Task: estimate the DFT-r2SCAN result for palladium gallium antimonide (Pd2GaSb) (#11) (spin-paired calculation).
Answer: energy of formation -0.49 eV/atom

Q: What does DFT-r2SCAN give for magnesium methanide (#225)?
A: The lattice thermal conductivity along a at 300 K by the Boltzmann equation in r2SCAN is 30.70 W/(m K), the lattice thermal conductivity along b at 300 K by the Boltzmann equation in r2SCAN is 30.70 W/(m K), the lattice thermal conductivity along c at 300 K by the Boltzmann equation in r2SCAN is 30.70 W/(m K), the free path beyond which half of the heat is carried at 300 K by the Boltzmann equation in r2SCAN is 21.6 nm, the mean lattice thermal conductivity with one isotope of each element at 300 K by the Boltzmann equation in r2SCAN is 32.53 W/(m K) and the share of the heat-carrying phonons' scattering that is by four-phonon collisions at 300 K by the Boltzmann equation in r2SCAN is 8.9 %.

Task: estimate the DFT-r2SCAN result for mercury cadmium oxide (HgCd3O4) (#31).
Answer: volume 16.6 Å³/atom

Task: estimate the DFT-HSE06 result for iron scandium sulfide (Fe2Sc2S5) (#36).
Answer: computed band gap 0.90 eV

Q: What does r²SCAN+rVV10 give for Hf2 Sb3 Te1 (#8)?
A: The computed band gap is 0.00 eV.

Q: What does DFT-r2SCAN give for Y2Ni2Hg (Cmmm)?
A: The volume is 19.9 Å³/atom.

Q: What does r²SCAN+rVV10 give for Sb2TeSe2 (R-3m)?
A: The density is 6.05 g/cm³, the energy above competing phases is 48 meV/atom and the cohesive energy is 2.87 eV/atom.

Task: estimate the r²SCAN+U result for titanium vanadium oxide (TiVO4) (#38).
Answer: volume 10.2 Å³/atom

Q: What does r²SCAN+DMFT at 600 K with a fixed double counting, paramagnetic, with an assumed rate for phonons give for the Mn-V-Ga compound Mn2VGa (#225)?
A: The resistivity at 600 K by DMFT is 174 μΩ cm.

Q: What does DFT-r2SCAN give for the Mn-Fe-Ga compound Mn4Fe2Ga3 (#12)?
A: The bulk modulus is 109 GPa.

Task: estimate the DFT-r2SCAN result for the Ta-V compound TaV3 (#225).
Answer: bulk modulus 154 GPa

Q: What does Boltzmann equation in r²SCAN+rVV10 give for wurtzite ZnS (P63mc)?
A: The share of the lattice thermal conductivity that is tunnelling between modes at 300 K by the Boltzmann equation in r2SCAN is 0.19 %, the ratio of the best direction's lattice thermal conductivity to the worst's at 300 K by the Boltzmann equation in r2SCAN is 1.02, the lattice thermal conductivity in its worst direction at 300 K by the Boltzmann equation in r2SCAN is 37.46 W/(m K), the mean width of the phonons, as a share of their frequency, at 300 K by the Boltzmann equation in r2SCAN is 1.63 % and the mean lattice thermal conductivity at 300 K by the Boltzmann equation in r2SCAN is 37.74 W/(m K).
Experimentally, ZnS (phase not stated) has a thermal conductivity of 0.26 W/(cm K) (300 K).

Q: What does vdW-DF-cx give for In2 S1 Se1 (#156)?
A: The density is 4.42 g/cm³ and the energy above competing phases is 138 meV/atom.

Task: estimate the DFT-r2SCAN result for Ge1 Sc2 Se1 (#166).
Answer: product of λ and the phonons' mean square energy in r2SCAN, with any correction for spin-orbit coupling 79 meV² and logarithmic mean energy of the phonons that couple in r2SCAN, with any correction for spin-orbit coupling 21.8 meV

Task: estimate the r²SCAN, harmonic result for L12 ScIn3.
Answer: lowest optical phonon at Γ (negative if imaginary) by r2SCAN 89 cm⁻¹, highest phonon at Γ without the LO shift by r2SCAN 191 cm⁻¹, lowest phonon among the waves that double the cell (negative if imaginary) by r2SCAN 55 cm⁻¹, most imaginary phonon (negative, or 0 if there is none) by r2SCAN 0 cm⁻¹, top of the phonon spectrum by r2SCAN 197 cm⁻¹ and mean phonon frequency by r2SCAN 112 cm⁻¹

Task: estimate the r²SCANh, of the electrons alone, at long wavelengths result for stannite CZSiS.
Answer: birefringence 0.062 and refractive index 2.489

Q: What does DFT-r2SCAN give for pyrochlore Y2Pt2O7?
A: The density is 8.54 g/cm³, the energy above competing phases is -120 meV/atom and the cohesive energy is 5.82 eV/atom.

Q: What does DFT-r2SCAN give for KIr4O8 (I4/m)?
A: The energy of formation is -1.00 eV/atom.

Q: What does DFT-PBEsol give for KNaMg2Si4O10F2 (C2/m)?
A: The shear modulus is 23 GPa and the Young's modulus is 61 GPa.

Task: estimate the the Bethe-Salpeter equation for an X-ray absorption spectrum (on r²SCAN's bands) result for magnesium zinc oxide (Mg2ZnO3) (#164) (remark: at one of O's 2 sites).
Answer: cross-section at the first peak of the O K edge by the Bethe-Salpeter equation 1.69 Mb

Task: estimate the DFT-r2SCAN result for hafnium orthosilicate (#141).
Answer: density 6.97 g/cm³, energy above competing phases -41 meV/atom and cohesive energy 7.19 eV/atom
In the lab, HfSiO4 (I41/amd) shows a density of 7 g/cm³ (hafnon, zircon type).

Task: estimate the G0W0 from PBEsol result for As1 La5 S4 (#139) (start: PBEsol).
Answer: lifetime of electrons at 2 eV by G0W0 from PBEsol 4.6 fs, inelastic mean free path of electrons at 2 eV by G0W0 from PBEsol 0.3 nm, lifetime of holes at 2 eV by G0W0 from PBEsol 9.6 fs, inelastic mean free path of holes at 2 eV by G0W0 from PBEsol 2.54 nm and inelastic mean free path of electrons at 5 eV by G0W0 from PBEsol 0.6 nm

Task: estimate the DFT-r2SCAN result for barium cadmium tantalate (01-12) (#164).
Answer: ionization energy 5.75 eV

Task: estimate the DFT-r2SCAN result for the Ba-Ga-Sn compound Ba2Ga3Sn (#69).
Answer: bulk modulus 42 GPa